DFT results

| Formula | System | Theory | Remark | Electron work function [eV] |
|---|---|---|---|---|
| C | 2D slab, two layers, parallel, C over a hollow | DFT-LDA | doubtful | 4.52 |
| ZrSeTe | 2D slab | DFT-LDA | - | 5.17 |
| GeBiSbSe4 | sheet, two layers, turned 180°, Se over Bi | rSCAN | doubtful | 4.86 |
| TaS$_2$ | 2D slab, two layers, parallel, S over S | r2SCAN meta-GGA | - | 5.14 |
| VS$_2$ | 2D slab | PBE+D3(BJ) | - | 5.89 |
| NbSe$_2$ | 2D slab, two layers, turned 180°, Se over a hollow | DFT-LDA | - | 5.84 |
| In$_2$Te$_3$ | 2D slab, two layers, parallel, Te over Te | rVV10 | - | 5.37 |
| MgSiS$_3$ | 2D slab, two layers, parallel, S over a deeper S | rev-vdW-DF2 | doubtful | 5.12 |
| NbS$_2$ | 2D slab, two layers, parallel, S over Nb | rVV10 | - | 5.49 |
| PtNiSe2 | sheet, two layers, turned 180°, Se over Se | DFT-LDA | doubtful | 5.35 |
| TiSeTe | sheet, two layers, turned 180°, Se over Te | DFT-LDA | doubtful | 5.02 |
| SbGaSe$_2$Te | 2D slab, two layers, turned 180°, Se over Sb | PBEsol+D3 | doubtful | 4.07 |